Computed values

Mn6FeRh in P4/mmm, (210) surface / r²SCAN / surface energy: 2.2 J m-2
(321) cubic Sc4OsPt3 surface in Im-3m, No. 229 / r²SCAN / surface energy: 1.7 J m-2
(211) C16 Zr2Ni surface in I4/mcm, No. 140, no spin / r²SCAN / surface energy: 1.9 J m-2
(010) orthorhombic BaGa2O3S surface in Imm2, No. 44 / r²SCAN / surface energy: 0.7 J m-2
(01-11) trigonal La9Co2Pb3 surface in P-3m1, No. 164, no spin / r²SCAN / surface energy: 0.7 J m-2
Ba3Bi5 in Fdd2, (101) surface / r2SCAN+rVV10 / surface energy: 0.5 J m-2
(100) monoclinic RbAlTi3O8 surface in Cm, No. 8 / r²SCAN / surface energy: 0.6 J m-2
(011) orthorhombic MoPd3 surface in Pmmn, No. 59 / r²SCAN / surface energy: 2.1 J m-2
(011) monoclinic Li3RuO4 surface in P2/c, No. 13 / r²SCAN / surface energy: 1.1 J m-2
(110) orthorhombic Gd2TiO5 surface / r2SCAN+U / surface energy: 1.0 J m-2
Cu2ZnSnTe2Se2 in C2, (13-1) surface / r2SCAN+rVV10 / surface energy: 0.5 J m-2
(10-14) rhombohedral Mo4Ru surface in R-3m, No. 166 / r²SCAN / surface energy: 2.9 J m-2